Computed values

| formula | space group | case | method | remark | electron affinity [eV] | experimental value |
|---|---|---|---|---|---|---|
| La2GaN3 | C2/c | (010) surface, ending in 2 La over 2 N, from the bulk band edges | r2SCAN | - | 0.35 | - |
| Hg2SnSe4 (110) surface | I-4 | outermost layer half a plane of Se, subsurface Hg, from the bulk band edges | r2SCAN+rVV10 | - | 5.16 | - |
| C13H11CdCl2NO5 (10-1) surface | P2_1 | outermost layer H, subsurface H (out of HCl), CN, H (out of C2H), C2H2 (out of C2H3), 3 C, H, H (out of C2H3), 2 C (out of C2H), Cl (out of HCl) and Cl, from the bulk band edges | HSE06 | - | 1.20 | - |
| Cu2B2SeS3 | C2 | (30-1) surface, ending in S over Cu, from the bulk band edges | HSE06 | - | 3.26 | - |
| stannite Ag2CdSnSe4 (001) surface | - | outermost layer half a plane of Ag, subsurface 2 Se, from the bulk band edges | r2SCAN+rVV10 | - | 5.06 | - |
| Rb2Pt(CN)4 (100) surface | Imma | outermost layer half a plane of Rb, subsurface N, from the bulk band edges | r2SCAN | - | 2.33 | - |
| Ca3SeS2 (10-11) surface | P-3m1 | outermost layer half a plane of Ca, subsurface S, Ca and Se, from the bulk band edges | r2SCAN | - | 1.99 | - |
| stannite Cu2ZnSiTe4 | I-42m | (110) surface, ending in half a plane of Cu2Te2 over ZnSiTe2, from the bulk band edges | HSE06 | - | 4.27 | - |
| BaLa2PdO5 (100) surface | P4/mbm | outermost layer La, subsurface 2 O, from the bulk band edges | r2SCAN | - | 0.89 | - |
| high-pressure clinoenstatite (MgSiO3) | - | (001) surface plane, outermost layer O, subsurface 2 O, from the bulk band edges | HSE06 | - | 1.64 | - |
| M'-TmTaO4 (11-1) surface | - | outermost layer O, subsurface 2 O, from the bulk band edges | r2SCAN | 4f levels left out | 3.05 | - |
| perovskite LaInO3 (001) surface | - | outermost layer 2 O, subsurface O, from the bulk band edges | r2SCAN | - | 2.30 | - |
| La2Zr2O5Se2 (001) surface | I4/mmm | outermost layer Se, subsurface La, from the bulk band edges | HSE06 | - | 3.61 | - |
| La2NiO3F2 (110) surface | Cccm | outermost layer half a plane of Ni, subsurface F, from the bulk band edges | r2SCAN+U | - | 1.38 | - |
| alpha-PbO2-type MgF2 (010) surface | - | outermost layer 2 F, subsurface Mg, from the bulk band edges | r2SCAN | - | 1.09 | - |
| MgGa2V3O8 (110) surface | C2/m | outermost layer V, subsurface Ga, from the bulk band edges | HSE06 | - | 3.03 | - |
| BaLa2PtO5 (110) surface | P4/mbm | outermost layer La, subsurface half a plane of Ba2O2 and 2 O, from the bulk band edges | r2SCAN | The ionisation energy lies outside the usual range, so it may be wrong | -1.11 | - |
| beta-MoO3 (102) surface | - | outermost layer O, subsurface MoO, from the bulk band edges | HSE06 | - | 6.19 | MoO3 (Pnma): electron affinity = 6.4 eV |
| Ba2SnTe2S2 (001) surface | P2_1/m | outermost layer Ba, subsurface Te, from the bulk band edges | HSE06 | - | 2.44 | - |
| Sr3AlAs3 (100) surface | Cmce | outermost layer 2 Sr, subsurface 2 As, from the bulk band edges | r2SCAN+rVV10 | - | 2.33 | - |
| Cu2GaAlSe2S2 (001) surface | C2 | outermost layer CuAlS2, subsurface CuGaSe2, from the bulk band edges | HSE06 | - | 3.88 | - |
| Cu6GeWS8 | P63mc | (10-10) surface, ending in half a plane of Cu4S4 over CuWS2, from the bulk band edges | r2SCAN | - | 3.65 | - |
| Ga8SbAs7 (110) surface | F-43m | outermost layer Ga4SbAs3, subsurface Ga4As4, from the bulk band edges | r2SCAN | - | 4.43 | - |
| BaMg5Bi4 (0001) surface | P-3m1 | outermost layer half a plane of Mg, subsurface Bi, from the bulk band edges | HSE06 | - | 3.59 | - |